First-principles data

Q: What does DFT-PBE give for the hafnium tin sulfide HfSnS3 (Pnma)?
A: The E_form is -1.14 eV/atom.

Task: estimate the DFT-r2SCAN result for Eu2Pd6B (Fm-3m).
Answer: largest atomic magnetic moment 6.63 μB, saturation magnetization 0.00 T, magnitude of the spin polarisation P at the Fermi energy 0.0 % and magnetic energy difference ΔE = E_other − E_FM (lowest-energy other order) -8 meV per magnetic atom

Task: estimate the r2SCAN+U result for the chromium tungsten fluoride CrWF6 (R-3).
Answer: density 5.62 g/cm³ and energy relative to the most stable decomposition products -25 meV atom⁻¹

Task: estimate the DFT-r2SCAN result for intermetallic NiOs2Ir2 (I4/mmm).
Answer: bulk elastic modulus 345 GPa

Q: What does DFT-r2SCAN give for the cesium vanadium oxide Cs2V2O5 (C2/m)?
A: The shear modulus is 29 GPa and the elastic modulus is 75 GPa.

Q: What does DFT-r2SCAN give for intermetallic Au2MnAl (Pmma)?
A: The E_form is -0.33 eV/atom.

Task: estimate the DFT-PBE result for BaReN3 (Pbcm).
Answer: density 6.83 g/cm³, energy relative to the most stable decomposition products -128 meV atom⁻¹ and E_coh per atom 5.64 eV/atom

Q: What does r2SCAN+U, with Eu²⁺ and U = 5 eV give for CuEuSF (P4/nmm)?
A: The position of the lowest unoccupied 4f level (r2SCAN+U) is 10.1 eV and the top of the occupied 4f states (r2SCAN+U) is -0.5 eV.